Relaxed structures from a DFT study of interstitial Na at the Cd core of the Frank partial of interstitial type in CdTe (F-43m)

They can include metastable forms and reference structures, such as a clean host or a free molecule. Learned potentials proposed many of the starting structures, and made any amorphous part.

The defect in the dipole's cell (Cd312NaTe312, charge +1), relaxed in r2SCAN:
625
Lattice="24.1519 -24.6526 0.0031 23.9229 24.6526 -0.1369 0 0 18.5481" pbc="T T T"
Te 33.375 -8.498 -0.062
Cd 28.055 -7.122 -0.055
Cd 38.876 -4.847 -0.08
Te 28.106 -4.278 -0.068
Cd 30.825 -3.385 -0.076
Te 39.081 -2.033 -0.092
Te 22.635 -0.443 -0.056
Cd 25.356 0.462 -0.061
Te 25.335 3.318 -0.077
Cd 28.061 4.235 -0.091
Cd 19.767 4.258 -0.05
Te 19.888 7.141 -0.073
Te 28.067 7.096 -0.093
Cd 22.61 8.016 -0.086
Cd 30.72 8.158 -0.096
Cd 38.596 9.365 -0.125
Te 22.696 10.869 -0.093
Te 30.777 11.023 -0.106
Te 14.658 11.642 -0.072
Cd 25.387 11.8 -0.102
Cd 17.433 12.198 -0.084
Cd 33.315 12.345 -0.098
Te 25.438 14.643 -0.109
Cd 28.094 15.646 -0.113
Te 28.094 18.481 -0.119
Cd 25.471 -22.22 0.018
Te 25.304 -19.398 -0.006
Cd 27.944 -18.426 -0.016
Te 20.025 -15.697 -0.008
Te 27.944 -15.61 -0.021
Cd 30.636 -14.761 -0.024
Cd 22.661 -14.65 -0.021
Te 14.71 -12.468 0.021
Te 30.648 -11.945 -0.038
Te 22.651 -11.821 -0.023
Cd 33.418 -11.35 -0.046
Cd 17.288 -11.225 -0.002
Cd 25.322 -10.85 -0.035
Te 9.529 -9.471 0.021
Te 17.381 -8.387 -0.004
Cd 12.075 -8.151 0.036
Te 25.351 -8.013 -0.043
Cd 19.962 -7.15 -0.024
Cd 6.783 -5.092 0.028
Te 19.986 -4.292 -0.028
Cd 22.662 -3.3 -0.044
Te 6.729 -2.274 0.014
Cd 4.069 -1.384 0.012
Cd 17.076 0.319 -0.04
Te 17.039 3.33 0.009
Te 11.878 8.56 0.019
Cd 14.717 8.772 -0.045
Te 12.246 -5.326 0.058
Cd 11.845 5.803 0.297
Cd 37.027 -0.186 0.374
Te 8.102 1.562 2.016
Cd 13.691 -1.022 2.094
Te 37.417 4.593 2.096
Te 37.442 -9.048 2.227
Te 40.248 -5.798 2.214
Cd 42.999 -5.136 2.202
Te 16.026 -4.672 2.241
Te 32.141 -4.525 2.221
Cd 34.942 -3.961 2.244
Cd 26.758 -3.31 2.25
Te 43.113 -2.323 2.196
Cd 8.083 -1.234 2.238
Cd 29.504 0.405 2.172
Te 40.266 1.455 2.161
Cd 5.405 2.403 2.192
Cd 45.456 2.378 2.175
Te 29.465 3.295 2.225
Te 12.88 4.11 2.234
Cd 23.927 4.229 2.244
Cd 32.116 4.383 2.206
Cd 40.014 5.811 2.195
Te 23.982 7.083 2.233
Te 32.109 7.269 2.237
Cd 26.684 8.024 2.223
Cd 18.613 8.224 2.245
Te 26.747 10.874 2.216
Te 18.664 11.083 2.234
Te 34.71 11.552 2.227
Cd 21.392 11.873 2.224
Cd 29.402 11.919 2.213
Cd 13.359 12.738 2.239
Te 21.428 14.712 2.211
Te 29.473 14.769 2.203
Cd 24.118 15.612 2.206
Cd 16.097 16.032 2.223
Cd 32.059 15.979 2.203
Te 24.117 18.446 2.193
Cd 26.769 19.428 2.195
Cd 24.119 23.234 2.182
Te 24.178 -23.249 2.293
Te 21.391 -19.453 2.322
Cd 24.02 -18.423 2.312
Te 16.047 -16.035 2.339
Te 31.943 -15.745 2.283
Te 23.971 -15.599 2.303
Cd 18.652 -14.876 2.324
Cd 26.631 -14.637 2.292
Te 34.706 -12.351 2.299
Te 18.68 -12.05 2.315
Te 26.643 -11.809 2.288
Cd 21.296 -10.912 2.299
Cd 29.346 -10.946 2.28
Te 21.334 -8.069 2.292
Te 29.368 -8.113 2.268
Cd 15.966 -7.527 2.288
Cd 32.116 -7.384 2.251
Cd 24.006 -7.073 2.28
Te 8.245 -5.846 2.319
Te 24.05 -4.225 2.268
Cd 18.582 -3.389 2.293
Te 2.836 -2.389 2.334
Cd 40.507 -1.329 2.257
Te 18.524 -0.505 2.286
Te 26.766 -0.456 2.254
Cd 21.226 0.478 2.26
Te 21.188 3.339 2.266
Cd 15.668 4.59 2.252
Te 5.07 5.213 2.281
Cd 7.717 6.101 2.283
Te 15.862 7.508 2.259
Cd 34.584 8.711 2.27
Cd 13.311 -11.734 2.36
Te 13.448 -8.899 2.375
Cd 10.822 -4.59 2.372
Te 35.079 -1.088 2.372
Cd 10.558 9.478 2.369
Te 10.896 -1.753 2.464
Cd 37.709 2.099 3.524
Cd 11.801 5.471 4.444
Cd 25.526 -22.236 4.544
Cd 38.932 -4.856 4.541
Cd 30.883 -3.446 4.542
Cd 44.393 -1.414 4.525
Te 30.91 -0.548 4.535
Cd 33.614 0.357 4.5
Te 4.022 1.449 4.485
Te 44.255 1.397 4.524
Cd 41.608 2.301 4.463
Cd 8.99 2.367 4.547
Te 33.539 3.321 4.506
Cd 28.06 4.237 4.534
Cd 35.857 4.989 4.504
Te 41.377 5.095 4.538
Te 28.061 7.098 4.543
Te 36.02 7.849 4.546
Cd 38.524 9.284 4.527
Te 22.7 10.87 4.539
Te 30.771 11.025 4.538
Cd 25.391 11.806 4.532
Cd 17.398 12.163 4.548
Cd 33.303 12.362 4.535
Te 25.447 14.65 4.519
Te 17.389 14.999 4.537
Cd 20.133 15.707 4.528
Cd 28.105 15.657 4.519
Te 20.139 18.531 4.516
Te 28.125 18.496 4.499
Cd 22.824 19.419 4.515
Te 22.866 22.251 4.507
Te 25.317 -19.412 4.615
Cd 20.082 -18.516 4.639
Cd 27.956 -18.438 4.603
Te 20.027 -15.706 4.644
Te 27.938 -15.619 4.603
Cd 30.625 -14.766 4.584
Cd 22.66 -14.646 4.626
Te 30.643 -11.948 4.598
Te 22.654 -11.816 4.621
Cd 33.404 -11.322 4.616
Cd 17.275 -11.225 4.626
Cd 25.326 -10.841 4.609
Te 33.373 -8.48 4.579
Te 17.362 -8.38 4.605
Te 25.365 -8.002 4.6
Cd 36.161 -7.996 4.568
Cd 19.954 -7.169 4.61
Cd 28.069 -7.101 4.588
Cd 6.815 -5.064 4.615
Te 36.119 -5.124 4.578
Te 19.995 -4.309 4.592
Te 28.134 -4.25 4.572
Cd 14.712 -3.923 4.634
Cd 22.667 -3.301 4.582
Te 6.85 -2.234 4.578
Te 39.089 -2.057 4.577
Cd 4.167 -1.369 4.614
Te 22.646 -0.445 4.571
Cd 36.931 -0.204 4.619
Cd 17.125 0.416 4.612
Cd 25.362 0.467 4.563
Te 25.338 3.321 4.563
Te 16.992 3.369 4.57
Cd 19.747 4.258 4.574
Te 8.992 5.171 4.607
Te 19.885 7.141 4.564
Cd 22.609 8.016 4.551
Cd 30.712 8.162 4.555
Te 11.86 8.316 4.62
Cd 14.666 8.735 4.559
Te 14.62 11.601 4.557
Te 14.72 -12.533 4.659
Te 9.52 -9.458 4.667
Cd 12.049 -8.1 4.692
Te 14.605 -1.066 4.683
Te 12.157 -5.269 4.762
Te 11.732 1.767 4.946
Cd 11.572 -1.092 5.091
Cd 43.01 -5.16 6.848
Cd 29.503 0.439 6.842
Te 7.688 1.405 6.808
Te 40.29 1.407 6.833
Cd 45.615 2.4 6.774
Cd 32.149 4.302 6.843
Te 32.121 7.2 6.847
Cd 34.576 8.689 6.826
Te 34.711 11.529 6.832
Te 21.431 14.7 6.84
Te 29.461 14.768 6.844
Cd 24.122 15.604 6.836
Cd 32.041 15.986 6.846
Te 24.143 18.438 6.819
Cd 26.796 19.429 6.815
Cd 24.183 23.247 6.791
Te 24.322 -23.234 6.897
Te 21.415 -19.444 6.945
Te 29.218 -19.398 6.935
Cd 24.039 -18.417 6.932
Te 31.923 -15.712 6.915
Te 23.993 -15.593 6.938
Cd 26.655 -14.631 6.928
Te 34.71 -12.404 6.909
Te 18.663 -12.055 6.947
Te 26.66 -11.801 6.924
Cd 21.281 -10.918 6.938
Cd 29.36 -10.927 6.916
Te 37.459 -9.089 6.873
Te 21.327 -8.071 6.93
Te 29.401 -8.087 6.905
Cd 32.153 -7.348 6.899
Cd 23.998 -7.07 6.915
Te 40.26 -5.815 6.861
Te 16.112 -4.744 6.933
Te 32.199 -4.471 6.874
Te 24.046 -4.22 6.906
Cd 34.975 -3.788 6.857
Cd 18.628 -3.375 6.911
Cd 26.755 -3.309 6.886
Te 2.897 -2.386 6.921
Te 43.124 -2.347 6.855
Cd 40.515 -1.373 6.897
Te 35.094 -0.818 6.913
Te 18.567 -0.498 6.908
Te 26.778 -0.453 6.88
Cd 21.255 0.484 6.889
Cd 5.08 2.445 6.888
Te 21.178 3.346 6.893
Te 29.465 3.305 6.86
Cd 23.915 4.236 6.875
Te 37.406 4.42 6.867
Cd 39.93 5.767 6.87
Cd 7.728 6.15 6.914
Te 23.981 7.087 6.871
Te 15.834 7.493 6.894
Cd 26.681 8.027 6.859
Cd 18.605 8.215 6.881
Cd 10.557 9.405 6.911
Te 26.742 10.877 6.854
Te 18.655 11.071 6.865
Cd 21.387 11.861 6.854
Cd 29.398 11.919 6.857
Cd 13.36 12.704 6.885
Cd 16.11 16.017 6.863
Te 16.021 -16.072 6.986
Cd 18.618 -14.887 6.954
Cd 13.314 -11.762 6.972
Te 13.46 -8.929 6.983
Cd 15.994 -7.593 6.952
Te 8.179 -5.839 6.967
Cd 8.093 -1.405 6.965
Cd 15.927 4.543 6.96
Cd 10.709 -4.514 7.095
Te 12.999 4.728 7.101
Te 10.768 -1.745 7.608
Te 12.033 2.147 7.652
Cd 37.88 2.007 8.286
Te 14.552 -0.905 8.818
Cd 9.232 2.526 8.814
Cd 41.779 2.276 9.027
Te 36.118 -5.121 9.141
Cd 44.481 -1.423 9.133
Cd 33.535 0.468 9.103
Te 44.408 1.386 9.106
Te 41.425 5.064 9.144
Cd 35.903 5.159 9.141
Te 20.178 18.521 9.148
Cd 22.86 19.414 9.143
Te 22.948 22.242 9.122
Cd 30.635 -14.764 9.249
Te 30.646 -11.946 9.236
Cd 33.417 -11.36 9.229
Cd 25.327 -10.841 9.24
Te 33.376 -8.505 9.212
Te 25.364 -8.001 9.231
Cd 36.158 -8.005 9.18
Cd 28.068 -7.103 9.219
Cd 38.937 -4.884 9.19
Te 19.99 -4.295 9.246
Te 28.132 -4.249 9.206
Cd 14.684 -3.747 9.16
Cd 30.878 -3.453 9.193
Cd 22.666 -3.299 9.227
Te 39.04 -2.072 9.191
Te 30.888 -0.547 9.175
Te 22.646 -0.441 9.214
Cd 17.07 0.318 9.233
Cd 25.367 0.467 9.199
Te 3.952 1.433 9.246
Te 25.331 3.32 9.193
Te 33.587 3.381 9.173
Cd 28.048 4.244 9.174
Cd 19.763 4.258 9.222
Te 9.07 5.265 9.224
Te 19.881 7.142 9.2
Te 28.065 7.099 9.176
Cd 22.602 8.019 9.186
Te 35.971 7.984 9.177
Cd 30.734 8.126 9.167
Cd 14.715 8.761 9.229
Cd 38.518 9.313 9.165
Te 22.688 10.871 9.179
Te 30.781 10.996 9.163
Te 14.66 11.628 9.201
Cd 25.379 11.801 9.169
Cd 17.437 12.177 9.192
Cd 33.317 12.328 9.154
Te 25.43 14.643 9.162
Te 17.416 15.008 9.177
Cd 20.162 15.701 9.167
Cd 28.084 15.651 9.157
Te 28.088 18.485 9.151
Cd 25.474 -22.223 9.269
Te 25.299 -19.401 9.261
Cd 20.11 -18.507 9.264
Cd 27.939 -18.431 9.254
Te 20.027 -15.7 9.267
Te 27.944 -15.613 9.251
Cd 22.662 -14.649 9.254
Te 14.708 -12.509 9.303
Te 22.657 -11.818 9.251
Cd 17.278 -11.243 9.276
Te 9.527 -9.484 9.286
Te 17.382 -8.4 9.272
Cd 12.07 -8.154 9.306
Cd 19.961 -7.154 9.25
Te 12.242 -5.329 9.331
Cd 6.777 -5.089 9.298
Te 6.73 -2.272 9.285
Cd 4.068 -1.386 9.282
Te 17.036 3.329 9.282
Te 11.875 8.556 9.293
Cd 36.868 -0.259 9.482
Cd 11.84 5.8 9.573
Te 8.092 1.562 11.293
Te 43.201 -2.369 11.45
Cd 40.605 -1.388 11.425
Cd 13.687 -1.02 11.366
Te 34.852 -1.007 11.433
Te 40.592 1.408 11.438
Te 37.46 -9.072 11.501
Te 29.372 -8.104 11.542
Cd 32.125 -7.398 11.532
Te 40.289 -5.826 11.49
Cd 43.043 -5.178 11.475
Te 16.025 -4.673 11.513
Te 32.146 -4.525 11.52
Te 24.056 -4.223 11.54
Cd 34.94 -3.97 11.464
Cd 26.764 -3.311 11.531
Cd 8.076 -1.235 11.515
Te 26.779 -0.454 11.513
Cd 21.224 0.478 11.526
Cd 29.497 0.458 11.496
Cd 37.794 1.793 11.468
Cd 5.392 2.399 11.469
Cd 45.543 2.41 11.463
Te 21.185 3.339 11.537
Te 29.453 3.316 11.498
Te 12.878 4.107 11.508
Cd 23.921 4.233 11.516
Cd 32.136 4.301 11.495
Cd 15.666 4.587 11.527
Te 37.408 4.581 11.494
Cd 40.018 5.765 11.472
Te 23.975 7.086 11.504
Te 32.116 7.202 11.492
Te 15.86 7.504 11.536
Cd 26.676 8.025 11.491
Cd 18.612 8.219 11.523
Cd 34.56 8.709 11.509
Te 26.742 10.876 11.485
Te 18.663 11.078 11.516
Te 34.703 11.549 11.487
Cd 21.391 11.866 11.505
Cd 29.397 11.921 11.467
Cd 13.363 12.716 11.515
Te 21.43 14.704 11.497
Te 29.468 14.771 11.469
Cd 24.121 15.602 11.486
Cd 16.116 16.006 11.497
Cd 32.054 15.98 11.461
Te 24.126 18.436 11.478
Cd 26.776 19.425 11.475
Cd 24.147 23.23 11.475
Te 24.243 -23.253 11.577
Te 21.4 -19.436 11.596
Cd 24.031 -18.418 11.585
Te 16.041 -16.074 11.604
Te 31.941 -15.748 11.557
Te 23.98 -15.595 11.576
Cd 18.636 -14.891 11.592
Cd 26.639 -14.631 11.564
Te 34.706 -12.354 11.575
Te 18.679 -12.062 11.588
Te 26.647 -11.803 11.561
Cd 13.306 -11.735 11.623
Cd 21.293 -10.917 11.571
Cd 29.349 -10.939 11.553
Te 13.446 -8.901 11.645
Te 21.336 -8.072 11.565
Cd 15.965 -7.529 11.558
Cd 24.008 -7.073 11.554
Te 8.24 -5.845 11.588
Cd 10.817 -4.587 11.642
Cd 18.581 -3.39 11.563
Te 2.862 -2.393 11.618
Te 18.523 -0.505 11.556
Te 5.064 5.21 11.554
Cd 7.712 6.097 11.557
Cd 10.556 9.474 11.644
Te 10.891 -1.75 11.736
Cd 36.861 -0.316 13.471
Te 39.093 -2.056 13.696
Cd 11.799 5.47 13.718
Cd 36.162 -8.004 13.821
Te 36.126 -5.127 13.789
Cd 38.938 -4.861 13.786
Cd 44.41 -1.429 13.806
Te 30.833 -0.555 13.834
Te 22.64 -0.447 13.835
Cd 25.355 0.467 13.824
Te 4.029 1.447 13.776
Te 44.363 1.382 13.798
Cd 8.984 2.366 13.823
Te 25.332 3.32 13.832
Te 33.536 3.334 13.827
Te 16.993 3.37 13.845
Cd 28.051 4.238 13.835
Cd 19.748 4.258 13.85
Cd 35.809 5.088 13.799
Te 41.41 5.057 13.805
Te 19.886 7.141 13.842
Te 28.054 7.098 13.809
Te 35.986 7.923 13.82
Cd 22.611 8.015 13.831
Cd 30.701 8.166 13.779
Cd 14.666 8.734 13.838
Cd 38.524 9.294 13.775
Te 22.702 10.869 13.82
Te 30.767 11.029 13.789
Te 14.621 11.599 13.84
Cd 25.393 11.804 13.809
Cd 17.398 12.163 13.831
Cd 33.291 12.379 13.783
Te 25.449 14.648 13.802
Te 17.391 14.999 13.828
Cd 20.136 15.702 13.815
Cd 28.108 15.655 13.793
Te 20.148 18.525 13.816
Te 28.127 18.494 13.78
Cd 22.834 19.409 13.799
Te 22.883 22.239 13.791
Cd 25.535 -22.236 13.854
Te 25.319 -19.412 13.893
Cd 20.099 -18.514 13.924
Cd 27.958 -18.438 13.879
Te 20.03 -15.707 13.91
Te 27.94 -15.619 13.877
Cd 30.626 -14.765 13.858
Cd 22.664 -14.647 13.898
Te 14.719 -12.527 13.924
Te 30.644 -11.946 13.869
Te 22.654 -11.817 13.894
Cd 33.405 -11.32 13.892
Cd 17.276 -11.223 13.895
Cd 25.326 -10.843 13.884
Te 9.514 -9.443 13.93
Te 33.374 -8.477 13.862
Te 17.361 -8.379 13.876
Te 25.362 -8.004 13.875
Cd 19.953 -7.17 13.881
Cd 28.066 -7.106 13.868
Cd 6.819 -5.067 13.891
Te 19.993 -4.31 13.863
Te 28.123 -4.255 13.854
Cd 14.71 -3.919 13.903
Cd 30.871 -3.457 13.856
Cd 22.665 -3.303 13.854
Te 6.854 -2.237 13.86
Cd 4.172 -1.371 13.907
Cd 17.125 0.416 13.884
Cd 41.728 2.259 13.875
Te 8.99 5.171 13.881
Te 11.859 8.315 13.895
Cd 12.046 -8.093 13.958
Te 12.155 -5.262 14.031
Te 14.604 -1.063 13.953
Cd 33.49 0.365 14.031
Te 11.727 1.768 14.219
Cd 11.569 -1.092 14.364
Cd 37.85 2.057 14.511
Te 35.282 -0.862 15.88
Cd 34.975 -3.748 16.032
Te 37.447 -9.069 16.148
Te 40.228 -5.781 16.14
Cd 42.982 -5.136 16.119
Te 43.05 -2.318 16.098
Cd 40.424 -1.338 16.069
Te 7.691 1.405 16.091
Te 40.208 1.444 16.084
Cd 45.602 2.391 16.111
Te 29.458 3.294 16.137
Cd 32.108 4.39 16.124
Cd 39.955 5.764 16.101
Te 23.987 7.083 16.146
Te 32.087 7.277 16.104
Cd 26.688 8.025 16.137
Cd 34.528 8.765 16.083
Te 26.748 10.875 16.128
Te 18.658 11.076 16.147
Te 34.691 11.591 16.102
Cd 21.39 11.865 16.136
Cd 29.403 11.918 16.12
Te 21.432 14.705 16.13
Te 29.466 14.767 16.116
Cd 24.124 15.605 16.119
Cd 16.096 16.046 16.135
Cd 32.046 15.986 16.121
Te 24.143 18.44 16.112
Cd 26.798 19.428 16.097
Cd 24.169 23.245 16.088
Te 24.313 -23.235 16.203
Te 21.426 -19.45 16.229
Te 29.221 -19.395 16.212
Cd 24.048 -18.416 16.211
Te 16.027 -16.073 16.231
Te 31.925 -15.708 16.189
Te 23.994 -15.593 16.212
Cd 18.627 -14.888 16.22
Cd 26.656 -14.632 16.202
Te 34.712 -12.4 16.184
Te 18.661 -12.055 16.218
Te 26.661 -11.802 16.198
Cd 13.313 -11.743 16.231
Cd 21.28 -10.92 16.21
Cd 29.363 -10.927 16.19
Te 21.321 -8.074 16.203
Te 29.403 -8.089 16.18
Cd 15.994 -7.586 16.221
Cd 32.153 -7.325 16.181
Cd 23.992 -7.076 16.189
Te 8.183 -5.838 16.244
Te 16.111 -4.738 16.203
Te 32.199 -4.456 16.171
Te 24.031 -4.228 16.178
Cd 18.629 -3.374 16.183
Cd 26.739 -3.315 16.174
Te 2.885 -2.386 16.208
Cd 8.098 -1.406 16.245
Te 18.568 -0.497 16.18
Te 26.727 -0.461 16.15
Cd 29.453 0.402 16.214
Cd 21.257 0.483 16.161
Cd 5.085 2.45 16.178
Te 21.18 3.344 16.167
Cd 23.919 4.23 16.155
Te 37.386 4.43 16.151
Cd 15.93 4.545 16.235
Cd 7.731 6.154 16.189
Te 15.837 7.496 16.172
Cd 18.608 8.218 16.159
Cd 10.559 9.409 16.185
Cd 13.359 12.722 16.161
Te 13.458 -8.913 16.251
Cd 10.713 -4.512 16.37
Te 13.002 4.729 16.374
Te 10.774 -1.743 16.884
Te 12.037 2.147 16.925
Te 14.557 -0.903 18.094
Cd 9.243 2.53 18.088
Te 36.07 -5.072 18.395
Cd 14.688 -3.745 18.435
Cd 44.385 -1.415 18.404
Na 33.766 0.447 18.414
Te 44.246 1.399 18.375
Cd 41.605 2.33 18.406
Cd 37.235 2.441 18.407
Te 33.561 3.57 18.434
Te 41.415 5.116 18.411
Cd 35.666 5.38 18.416
Te 35.995 8.116 18.422
Cd 20.147 15.728 18.442
Te 20.146 18.552 18.427
Cd 22.834 19.433 18.417
Te 22.868 22.265 18.394
Cd 20.126 -18.502 18.54
Cd 36.15 -7.95 18.451
Te 30.882 -0.549 18.451
Te 3.948 1.435 18.53
Te 9.074 5.268 18.498
Te 17.402 15.031 18.45
